First-principles data

| compound | space group | theory | remark | result |
|---|---|---|---|---|
| PdGaSb | P4_2/mmc | r2SCAN | - | real part ε1 of the complex permittivity for 633 nm light -11; imaginary part of the dielectric constant at a wavelength of 633 nm 20 |
| Tl2AgAlF6 | Fm-3m | r2SCAN | - | EFG tensor eigenvalue Vzz for Tl 0.00 ×10²¹ V/m²; EFG tensor eigenvalue Vzz for Ag 0.00 ×10²¹ V/m²; EFG tensor eigenvalue Vzz for Al 0.00 ×10²¹ V/m²; EFG tensor eigenvalue Vzz for F 7.31 ×10²¹ V/m²; EFG asymmetry (F) 0.00 |
| RaB2C2 | I4/mcm | r2SCAN + spin-orbit coupling | - | valence-band spin splitting 0.00 meV; VB spin-splitting coefficient α 0.00 eV Å; energy separation of the spin-split conduction bands 0.00 meV; coefficient α of the linear-in-k spin splitting in the conduction band 0.00 eV Å |
| Mg2InGa | Fm-3m | r2SCAN | - | L* value 83; CIE a* 23; CIELAB b* -14; CIE 1976 a,b chroma 27 |
| Na2SO3 | P-3 | r2SCAN | - | absolute value of the nuclear quadrupole coupling constant of oxygen 7.54 MHz; highest-frequency O NQR line 2.26 MHz |
| Cu2Mn3O8 | C2/m | r2SCAN+U | - | Mn–O nearest-neighbor distance 1.84 angstrom; Cu–O nearest-neighbor distance 1.98 angstrom |
| Ni4AuIn | F-43m | r2SCAN | - | N(EF) with SOC 0.79 per eV per atom |
| Ba2Ce(CO3)3F | P21/m | r2SCAN+U | - | E(VB) − E(VB−1) in the spin channel of the valence-band maximum 0.00 eV; energy distance to the opposite-spin VBM 1.72 eV |
| C14H16Cl2PtS2 | P-1 | r2SCAN+rVV10 | - | EFG tensor eigenvalue Vzz for S -18.7 ×10²¹ V/m²; EFG asymmetry (S) 0.54; absolute value of the nuclear quadrupole coupling constant of sulfur 31.3 MHz; highest-frequency S NQR line 16.4 MHz; EFG tensor eigenvalue Vzz for Cl 21.7 ×10²¹ V/m²; EFG asymmetry (Cl) 0.16 |
| LiMnGe2O6 | C2/c | r2SCAN+U | - | O 2p orbital occupancy per atom 5.1; occupied O 2p band centre relative to the VBM -3.26 eV |
| Zr4FeAg | P4/mcc | r2SCAN | metallic, and in good metals electrons carry most of the heat | B/G 4.50; P-wave velocity VP 4.24 km/s; transverse acoustic velocity 1.75 km/s; average sound speed v_avg 1.98 km/s; Debye temperature 217 K; κ_min 0.58 W/(m·K) |
| CaInNbO5 | C2/c | r2SCAN | - | electron effective mass for density of states calculations 0.63 m_0; Nc at 300 K 1.3e+19 cm⁻³; energy of the next conduction band above the lowest one 0.28 eV; hole effective mass mp* 4.2 m_0; mh* (DOS) 8.6 m_0; effective DOS Nv (T = 300 K) 6.3e+20 cm⁻³ |
| NbNi2TeSe | Pnma | r2SCAN+rVV10 | - | V/N 18.5 Å^3/atom |
| Ca3Pt4Si4 | Immm | r2SCAN | - | real part ε1 of the complex permittivity for 633 nm light -7.9; imaginary part of the dielectric constant at a wavelength of 633 nm 11 |
| CoPa4O10 | I4/m | r2SCAN+U | - | V/N 12.8 Å^3/atom |
| Ba3Sr2Pt | Immm | r2SCAN | - | EFG tensor eigenvalue Vzz for Sr -1.24 ×10²¹ V/m²; EFG asymmetry (Sr) 0.03; absolute value of the nuclear quadrupole coupling constant of strontium 9.17 MHz; highest-frequency Sr NQR line 1.53 MHz |